{"formula": "α-quartz SiO2(10-10) carrying 7.6 vicinal silanols per nm² of surface", "case": "reaction O-H* + SiH3(NiPr2) → O-SiH3* + HNiPr2 (first ligand exchange), surface cell area 1.31 nm²", "xc": "r2SCAN+rVV10", "ZPE correction to the activation barrier, measured from an intermediate [eV]": -0.01, "ΔZPE of the transition state relative to the separated reactants [eV]": -0.08, "ΔE_ZPE of adsorption, prior to reaction [eV]": 0.00, "zero-point vibrational contribution to the energy of reaction, from isolated reactants to isolated products [eV]": 0.04}
{"formula": "F-Ge(100) surface (2×1, 1 F on each dimer atom)", "case": "etch step (*Ge)2(*GeF)GeF + MeOH(g) → (*Ge)2(*GeF)Ge(OCH3) + HF(g) (MeOH replacing F), 1.28 nm² supercell", "xc": "r2SCAN+rVV10", "zero-point energy correction to the barrier relative to the adsorbed reactant [eV]": -0.03, "ZPE(TS) − ZPE(separated reactants) [eV]": 0.03, "ΔZPE_ads (before reaction) [eV]": 0.06, "vibrational zero-point energy of the separated products relative to that of the separated reactants [eV]": -0.07}